Computed values

Ga4In8P7Sb5 in No. 5 was studied in r2SCAN, where its formation energy equals -0.3 eV per atom.